{"compound": "a free-standing (101) film of 8 cation layers cut from polar orthorhombic (Pca21) HfO2", "system": "polar axis c, with 3 HCl taken up on each face per 36 Å² cell", "method": "r2SCAN+rVV10", "remark": "not checked against measurements; includes the effect of the field from its faces' net charge; it may have no barrier to the lower form; only metastable", "excess stress per face along the cell's 5.01 Å edge (positive if tensile) [N/m]": -2.88, "excess stress per face perpendicular to the cell's 5.01 Å edge (positive if tensile) [N/m]": -1.53, "magnitude of the shear excess stress per face along the cell's 5.01 Å edge [N/m]": 1.03}